{"compound": "methylated a-SiO2 (SiOCH model) with 2.8 Si-CH3 and 1.4 OH per nm²", "system": "reaction O-H* + Ru(acac)2(CO)2 → O-Ru(acac)(CO)2* + Hacac (Ru(acac)2(CO)2 = bis(acetylacetonato)dicarbonylruthenium) at a full inhibitor layer of bis(dimethylamino)dimethylsilane (bound by SiMe2(NMe2)2 + H* → SiC4H12N* + C2H7N; 0.7 per nm²), 10 Pa gas pressure, 1.45 nm² cell", "method": "transition-state theory on optB88-vdW//r²SCAN+rVV10", "remark": "not checked against measurements; from a constrained structure, not a true saddle; one patch of a glass that a learned potential made; the slab may have a lower form; with estimated vibrations", "log₁₀ of the net reaction rate per surface site (s⁻¹) at 150 °C, side reactions ignored": -13.1, "log₁₀ of the net reaction rate per surface site (s⁻¹) at 250 °C, side reactions ignored": -10.1, "log₁₀ of the net reaction rate per surface site (s⁻¹) at 350 °C, side reactions ignored": -8.1}